- CdAg2SiSe2Te2 (#42): DFT (r2SCAN) volume 28.6 Å³ per atom
- ZnAu2SiS2Te2 (#5): PBEsol+D3(BJ) hole mass (harmonic mean over directions) 0.609 m_e